Computed values

1. CeLi₂P₂ in P3̄m1: r2SCAN elastic constant C11 117 GPa, elastic constant C12 29.5 GPa, elastic constant C13 34.0 GPa, elastic constant C33 92.3 GPa, elastic constant C44 34.7 GPa, elastic constant C14 2.5 GPa